Calculated properties

Calculations on NH3-assisted hydrolysis of the Si–C bond in Si(OSiH3)2(OH)-CH3 (a low-k organosilicate cluster model) in aqueous solution (plus 3 explicit H2O, etchant conc. 1 M, proceeding associatively) with ωB97M-V/C-PCM//B3LYP-D4 (remark: this method missed its lab check) yield a Gibbs free energy barrier at 25 °C (largest rise from the reactants or any preceding minimum) of 167.7 kJ/mol and a log10 of the pseudo-first-order Eyring rate constant per bond in s⁻¹ at 25 °C and 1 mol/L etchant of -16.6.